crystal & system & functional & remark & result \\
\hline
dimerized Si(100) (2×1) with a single Cl chemisorbed on every dimer atom & one impact of a neutral 50 eV Ar atom, incident at 30° from the normal, on a line that passes 1.19 Å from Cl 1.9 Å above the top and 1.03 Å from Si 1.2 Å below the top, slab at 0 K, depths below the host's highest atom, negative above it & r²SCAN molecular dynamics & one trajectory, not a mean & ΔE$_{pot}$ at 0.8 fs -0.01 eV; ΔE$_{pot}$ at 5 fs 0.06 eV; ΔE$_{pot}$ at 9.2 fs 0.79 eV; ΔE$_{pot}$ at 13.5 fs 4.49 eV; ΔE$_{pot}$ at 18 fs 11.74 eV; ΔE$_{pot}$ at 19 fs 12.44 eV \\
bare TiN(100) + 22.4 H/nm² & recoil ejection of NH3 from the surface, 1.163 eV center-of-mass recoil of NH$_3$ along the outward normal, with its N atom 0.64 Å below the highest atom and 1 N-Ti bond to the substrate, cell area 0.71 nm², T = 0 K, one trajectory & r²SCAN molecular dynamics & may be off, as the trajectory didn't conserve energy well & ΔE$_{pot}$ at 14.8 fs 0.36 eV; ΔE$_{pot}$ at 34.3 fs 0.74 eV; ΔE$_{pot}$ at 59.8 fs 0.85 eV; ΔE$_{pot}$ at 88.3 fs 0.86 eV; ΔE$_{pot}$ at 119.8 fs 0.93 eV \\